ωB97X-D3(BJ) predicts that the homogeneous gas-phase protolytic reaction between WH3Cl3 and H2 producing WH4Cl2 and HCl has a Δ‡S at 298 K and 1 bar (singlet PES, referenced to separated reactants) of -109.3 J/(mol K) and a ZPVE term in the enthalpy barrier for the singlet channel with respect to infinitely separated reactants of 9.4 kJ mol⁻¹.
r²SCAN+rVV10 gives a shorted capacitor of tetragonal (P4mm) PbZr0.5Ti0.5O3 (001) between Rh(001) electrodes (17 cation planes thick, ending in (Zr,Ti)O2, ordered alloy, fcc Rh strained to fit the film, abrupt single-domain model) (remark: this method missed its lab check; the electrode is strained by up to 6.0%; includes any change in the interface's bonding) a change in electron Schottky barrier height on polarization reversal (P away from minus toward the electrode) of 0.98 eV and an eff. screening length of 0.057 Å.
r²SCAN+rVV10//rev-vdW-DF2 gives CH3CH2O on Cp-precovered Ir(111) (1.9 Cp/nm²) (1.61 nm² surface supercell) (remark: the same calculation in rev-vdW-DF2 missed its lab check on clean surfaces; the layer has a lower arrangement that the search missed; the clean surface's cell may differ in width) a change in adsorbate binding energy from the clean surface (positive = weakened, negative = strengthened) of 0.11 eV.
rev-vdW-DF2 predicts that one Sn adatom on unpassivated Ge(100) with buckled Ge–Ge dimers in a p(2×2) arrangement (unreacted adsorbed state) (remark: the same calculation in r2SCAN+rVV10 missed its lab check; the program warned about an electronic state) has a binding energy relative to the free atom (positive = bound) of 3.10 eV.
GGA-PBEsol predicts that diffusion of the pair of substitutional La and a vacancy on Hf sites in bulk monoclinic HfO2 (defect charge state -5) (remark: the same calculation in r2SCAN missed its lab check; no finite-size charge correction) has an energy barrier for migration of 3.40 eV.
rev-vdW-DF2 gives the band of the bend of CH bonded to two C and Hf (the 4th highest in wavenumber of 5 such; 2 modes per cell) at the reacting site after the step O-Hf(C5H5)(NMe2)(OH)* + H2O → O-Hf(C5H5)(OH)2* + HNMe2 (earlier: HfCp(NMe2)3 binds at O-H and loses NMe2 as HNMe2, then H2O replaces the grafted group's NMe2 with OH, releasing HNMe2) on α-cristobalite SiO2(101) with 4.9 single silanols per nm² (1.6 nm² cell) (remark: not checked against measurements; the product may have lower forms) an IR intensity per cell with the field normal to the surface of 0.3 km/mol.
PW6B95-D3(BJ)//ωB97X-D3(BJ) gives the homogeneous gas-phase protolytic reaction between WHF5 and H2 producing WH2F4 and HF (remark: the same calculation in ωB97M-V missed its lab check on transition metals' reaction enthalpies) a H(products) − H(reactants) at 298 K of 78.9 kJ mol⁻¹.
PBEsol on HSE06 geometries gives Pd on Al's site in alpha-Al2O3 in R-3c (charge -2, spin 1/2, about C1 symmetry, nucleus: Al with 6 O at 1.82 to 2.07 Å, 2.8 Å from the atom with the most spin) (remark: the isotropic part lacks core polarization) an a_iso(²⁷Al) of -3.58 MHz and a ²⁷Al anisotropic hyperfine constant b (A∥ = a + 2b) of 0.75 MHz.